Computed values

LAK on r²SCAN geometries gives bulk BAs (F-43m) in which Si substitutes for 3.12% of the As (N_Si = 1.1×10²¹ cm⁻³) (without spin-orbit coupling, periodic arrangement of neutral dopant atoms, undoped bulk r2SCAN cell dimensions) (remark: not checked against measurements) a dopant scattering potential for holes (rms matrix element times cell volume, between states 0.66 Å⁻¹ apart and 0.48 eV from the band edge) of 43 eV Å³.